HCl on clean TiC(100), coverage 0.82 per nm², reacted: split into Cl (on Ti) and H (on C), 1 Cl-H bond opened / vdW-DF2 / closest bonding distance of adsorbate Cl to surface Ti 2.59 Å
non-crystalline In–Ga–Zn oxide with [In]:[Ga]:[Zn] = 1:1:2, In atom (bonded to 6 O; 3.75 Å from the defect) at an O vacancy (charge 0; the missing O was bonded to 1 In and 3 Zn; nearest metals In at 1.6 Å, Zn at 1.8 Å, Zn at 2.3 Å, Zn at 2.4 Å and Ga at 3.6 Å) / DFT (r2SCAN) (remark: such values missed their lab check, which had only other elements; a learned potential made the glass; the sign means little, as η is near 1) / quadrupole coupling constant C_Q of ¹¹⁵In -301 MHz / ηQ 0.93
h-BN-like Al₀.₆₇Sc₀.₃₃N with 16.7% B substitution on the cation sublattice, layers constrained to be planar, clamped to the wurtzite phase's (0001) plane at -1% biaxial strain, one quasi-random Al24Sc16B8N48 cell / DFT (LDA) (remark: not checked against measurements) / unit-cell parameter a 3.167 Å / c-axis lattice parameter 4.679 Å
a-HfO₂ and a-SiO₂ between two TiN(001) electrodes (+1.7 O/nm²), Ti atom (bonded to 5 N at 2.00 to 2.14 Å and 1 H at 2.22 Å; bonded to the added H; in the electrode's outer plane against the amorphous HfO2) at H on O's site (2.1 Å into the amorphous HfO2 from the electrode's outer plane) in a stack / LAK ΔSCF on r2SCAN geometries (remark: atoms' shifts narrowly missed their lab check; one small model of the interface) / Ti 2p3/2 binding energy relative to the Fermi level, calibrated to one measured line 455.06 eV / Ti 2p CLS vs. the average BE in the defect-free electrode interior 0.05 eV
initially bare Ru(0001), after adsorbing 15.9 F per nm², reaction HF(g) → F(surface) + 1/2 H2(g), 0.76 nm² cell / r2SCAN+rVV10 (remark: this method missed its lab check) / mean differential reaction energy over the range from zero to this coverage -0.12 eV
H_i at the SiO₂/GaN interface for both polarities of GaN, 0.1 Å into the amorphous SiO2 from interface 2, the N face, (000-1), of GaN against SiO2, bonded to 1 N at charge +1, bonded to 1 Si at charge -1 / HISS (remark: one site in one model; shallow levels aren't counted) / stable charge state q at EF = EV (GaN) 1 e / stable charge state for the Fermi level at the GaN conduction band minimum -1 e
aqueous half-reaction [Mn(OH)4(H2O)2]⁻ + e⁻ ⇌ [Mn(OH)4]²⁻ + 2 H2O / PBE0-D3(BJ)/SMD//B3LYP-D4 with no outer waters and a literature proton hydration energy (remark: the same calculation in ωB97M-V/SMD missed its lab check; the method's mean absolute error on like measurements is 0.38 V; a structure keeps a stray imaginary mode) / standard electrode potential vs SHE -0.62 V
Ge–H oxidation in GeH(SiH₃)F–H (SiGe cluster model) by H₂O₂(aq), 3 further explicit waters, etchant at 1 mol/L, an alternative to the lowest path found, one-step oxidation / ωB97M-V/SMD//B3LYP-D4 (remark: this method missed its lab check; probably too high, as this functional overestimates saddles with a long O-O bond; ωB97M-V's barriers for Ge and SiGe are far above those from measured etch rates) / Gibbs free energy barrier at 25 °C (largest rise from the reactants or any preceding minimum) 169.5 kJ/mol
amorphous HfO₂ with 6.7 OH/nm², reaction O-H* + Hf(MeCp)2Me(OMe) → O-Hf(MeCp)2(OMe)* + CH4 (Hf(MeCp)2Me(OMe) = methoxo(methyl)bis(methylcyclopentadienyl)hafnium) at a full inhibitor layer of butanethiol (bound by BuSH + OH* → C4H9S* + H2O; 3.3 per nm²), 1.19 nm² cell / ωB97M-V//r2SCAN+rVV10 (remark: not checked against measurements; a surface atom is drawn up, over an unknown barrier; an unconfirmed saddle; one patch of a glass that a learned potential made) / energy of the transition state with respect to the separated reactants 1.56 eV / activation energy Ea referenced to the adsorbed state 2.81 eV / increase in TS energy caused by the inhibitor, relative to the uninhibited surface, each at its best site 2.05 eV
cleavage of the Si–O bond by aqueous F⁻ in the SiF₃-OSi(OH)F₂ cluster model of SiO₂, 3 further explicit waters, etchant at 1 mol/L, associative path / ωB97M-V/SMD//B3LYP-D4 (remark: this method missed its lab check) / Gibbs free energy barrier at 25 °C (largest rise from the reactants or any preceding minimum) 38.9 kJ/mol / log10(k_Eyring/s⁻¹) per bond at 25 °C with 1 mol/L etchant 6.0
bare AlN(10-10), C atom (in C5H7O2; bonded to 3 H and C; C-C 1.53 Å) of reacted acetylacetone (enol) (split into C5H7O2 (on Al and N) and H (on N)), coverage 1.08 per nm² / PBEsol ΔSCF on r2SCAN+rVV10 geometries (remark: not checked against measurements; other products may be lower) / C 1s binding energy shift relative to C bonded to 3 H and C in gas-phase Hacac (1.50 Å from its heavy neighbor) -2.16 eV
tetragonal Nb₃Si in #82, r2SCAN structure / PBEsol + Boltzmann transport with a constant mean free path (remark: the same calculation in r2SCAN missed its lab check; a component's sign depends on the scattering that is assumed) / ordinary Hall effect (OHE) coefficient in a weak a-axis magnetic field at 295 K (negative for electrons) -2.08 ×10⁻¹⁰ m³/C / initial slope dρ_H/dB of the ordinary Hall resistivity at 295 K for B ∥ c (negative if electron-like) -2.98 ×10⁻¹⁰ m³/C / 295 K ordinary Hall coeff. (low field, avg. over directions, − for electrons, + for holes) -2.38 ×10⁻¹⁰ m³/C
Cu(111) (clean surface), reaction SiMe2(tBu)(NMe2) → C8H20NSi* + H* (by C-H scission; SiMe2(tBu)(NMe2) = (tert-butyl)(dimethylamino)dimethylsilane), 0.88 nm² cell / RPBE//r2SCAN+rVV10 (remark: r2SCAN+rVV10 missed its lab check on barriers) / activation energy Ea referenced to the adsorbed state 1.08 eV / energy of the transition state with respect to the separated reactants 1.55 eV
D022 TaPd₃ in #139 / LAK (remark: not checked against measurements) / ρ₀λ product along a (constant mean free path approximation) 13.7 ×10⁻¹⁶ Ω m² / product of bulk resistivity and electron mean free path for current along c, with constant mean free path 18.1 ×10⁻¹⁶ Ω m² / (ρ₀λ)_avg, average over transport directions, constant mean free path 14.9 ×10⁻¹⁶ Ω m²
Ir(acac)3 adsorbed on bare Ir(111), coverage 0.63 per nm², intact / rev-vdW-DF2 / closest bonding distance of adsorbate O to surface Ir 2.04 Å
the gas-phase dissociative ionization e⁻ + ZnCl2(NHMe2) → ZnCl2 + HNMe2⁺ + 2 e⁻ / r2SCAN-D4//ωB97X-D3(BJ) (remark: not checked against measurements) / thermodynamic energy threshold E_thr at 0 K 9.03 eV